DFT results

HSE06 predicts that Ti6PtNiSi8 [Pm] has an electronic DOS in a window of about ±0.4 eV centered on the Fermi energy of 0.427 states/eV per atom. PBEsol predicts that a Zr atom occupying a Ti lattice site (Zr_Ti) (14-fold site) in Ti5Si4 [#92] (1 out of 20) has an electronic DOS in a window of about ±0.4 eV centered on the Fermi energy of 0.624 states/eV per atom. optB88-vdW predicts that the neutral Pt self-interstitial (Pt_i) in MgLaPt4Al2 [#166] (32-site supercell) has an electronic DOS in a window of about ±0.4 eV centered on the Fermi energy of 0.384 states/eV per atom. r²SCAN gives a neutral missing Ti atom (V_Ti) (15-fold site) in Ti3AlO [#63] (30-site supercell) an electronic DOS in a window of about ±0.4 eV centered on the Fermi energy of 0.595 states/eV per atom. r2SCAN+SOC gives zirconium monophosphide (ZrP) [#160] an electronic DOS in a window of about ±0.4 eV centered on the Fermi energy of 0.264 states/eV per atom. MS-PBEl predicts that an In atom occupying a Bi lattice site (In_Bi) in YbAgBi [#186] (1 out of 12) has an electronic DOS in a window of about ±0.4 eV centered on the Fermi energy of 0.183 states/eV per atom. HSE06 predicts that Si substituting for P in CsGaP [Immm] (1 in 10) has an electronic DOS in a window of about ±0.4 eV centered on the Fermi energy of 0.169 states/eV per atom. HSE06 gives the neutral Ca self-interstitial (Ca_i) in Ba3Ca [#225] (32-site supercell) an electronic DOS in a window of about ±0.4 eV centered on the Fermi energy of 1.239 states/eV per atom. PBEsol gives a Hf atom occupying a Sc lattice site (Hf_Sc) (site 2 of 2) in Sc4ZnC2Bi [#187] (1 out of 16) an electronic DOS in a window of about ±0.4 eV centered on the Fermi energy of 0.602 states/eV per atom. r²SCAN gives Zr4NS [#109] an electronic DOS in a window of about ±0.4 eV centered on the Fermi energy of 0.491 states/eV per atom. rVV10 predicts that a Zn atom occupying a Nb lattice site (Zn_Nb) in 1T-niobium(IV) sulfide (Zn doping level: 25%) has an electronic DOS in a window of about ±0.4 eV centered on the Fermi energy of 0.375 states/eV per atom. BEEF-vdW gives Sn substituting for Nb in δ′-NbN [P63/mmc] (1 in 18) an electronic DOS in a window of about ±0.4 eV centered on the Fermi energy of 0.254 states/eV per atom. HSE06 predicts that Sc2AlSi2 [#71] has an electronic DOS in a window of about ±0.4 eV centered on the Fermi energy of 0.362 states/eV per atom. r²SCAN gives Ta substituting for Ni in B2 NiAl [Pm-3m] (1 in 16) an electronic DOS in a window of about ±0.4 eV centered on the Fermi energy of 0.514 states/eV per atom. rev-vdW-DF2 predicts that Nb substituting for V in VIr3 [Pm-3m] (1 in 8) has an electronic DOS in a window of about ±0.4 eV centered on the Fermi energy of 0.644 states/eV per atom. r2SCAN+rVV10 predicts that Nb2WRuO8 [Cmmm] has an electronic DOS in a window of about ±0.4 eV centered on the Fermi energy of 0.291 states/eV per atom. r2SCAN+SOC predicts that a Hf atom occupying a Cu lattice site (Hf_Cu) in L12 AuCu3 [#221] (1 out of 24) has an electronic DOS in a window of about ±0.4 eV centered on the Fermi energy of 0.313 states/eV per atom. HISS gives a neutral La-on-Ag antisite (La_Ag) in La5AgSn2 [#139] (32-site supercell) an electronic DOS in a window of about ±0.4 eV centered on the Fermi energy of 0.826 states/eV per atom. r²SCAN predicts that TiV5Sn2O2 [#38] has an electronic DOS in a window of about ±0.4 eV centered on the Fermi energy of 0.694 states/eV per atom. optB88-vdW predicts that a S atom occupying a Se lattice site (S_Se) (3-fold site) in ScSe5 [#63] (1 out of 30) (remark: doubtful: the cells may differ in a second way, such as a distortion that only some of them made, so their differences needn't come from the stated change) has an electronic DOS in a window of about ±0.4 eV centered on the Fermi energy of 0.478 states/eV per atom. PBEsol predicts that chromium tetraboride (CrB4) [#58] has an electronic DOS in a window of about ±0.4 eV centered on the Fermi energy of 0.116 states/eV per atom, a G_VRH of 274.1 GPa, an isotropic Young's modulus in the Voigt–Reuss–Hill (VRH) scheme of 622.4 GPa, a Poisson's ratio (Voigt–Reuss–Hill average) of 0.135, a longitudinal wave speed cL in a polycrystal of 12.17 km/s and a transverse acoustic velocity vT in polycrystalline form of 7.904 km/s. PBEsol gives WSn3S4Se4 [#8] an electronic DOS in a window of about ±0.4 eV centered on the Fermi energy of 0.382 states/eV per atom. optB88-vdW gives AuCu I an electronic DOS in a window of about ±0.4 eV centered on the Fermi energy of 0.277 states/eV per atom. PBEsol gives a neutral missing Al atom (V_Al) in La5Ga4Al [#123] (40-site supercell) an electronic DOS in a window of about ±0.4 eV centered on the Fermi energy of 0.743 states/eV per atom. r²SCAN gives Sr2Zn4Ga3Ge [#21] an electronic DOS in a window of about ±0.4 eV centered on the Fermi energy of 0.336 states/eV per atom. BEEF-vdW gives a Nb atom occupying an Y lattice site (Nb_Y) in CaC2-type yttrium dicarbide (1 out of 8) an electronic DOS in a window of about ±0.4 eV centered on the Fermi energy of 0.285 states/eV per atom. r²SCAN predicts that CoPt3Cu3Ni [#5] has an electronic DOS in a window of about ±0.4 eV centered on the Fermi energy of 0.743 states/eV per atom, a spin polarization ratio near the Fermi energy of -49.08 % and a max. atomic spin moment ms of 2.113 μB. LDA predicts that V3WAl2C2 [P3m1] has an electronic DOS in a window of about ±0.4 eV centered on the Fermi energy of 0.574 states/eV per atom. r²SCAN predicts that a Sb atom occupying a Ge lattice site (Sb_Ge) (9-fold site) in FeCo2Ge2 [#51] (Sb doping level: 12.5%) has an electronic DOS in a window of about ±0.4 eV centered on the Fermi energy of 0.607 states/eV per atom, a spin polarization ratio near the Fermi energy of -32.43 %, a cell spin magnetic moment of 15.24 μB and a max. atomic spin moment ms of 2.805 μB. r²SCAN predicts that a neutral missing Zn atom (V_Zn) (site 1 of 2) in HfTiIr2Co2Zn2 [#115] (32-site supercell) (remark: doubtful: the average over energy may be far from the value at the Fermi level itself, and can even change the other way) has an electronic DOS in a window of about ±0.4 eV centered on the Fermi energy of 0.366 states/eV per atom. r²SCAN gives a neutral missing Si atom (V_Si) (10-fold site) in ZrTiGeSi3 [#20] (36-site supercell) an electronic DOS in a window of about ±0.4 eV centered on the Fermi energy of 0.399 states/eV per atom. HSE06 predicts that a neutral Zr vacancy (site 2 of 2) in Zr4InC2Se [P-6m2] (32-atom cell) has an electronic DOS in a window of about ±0.4 eV centered on the Fermi energy of 0.281 states/eV per atom.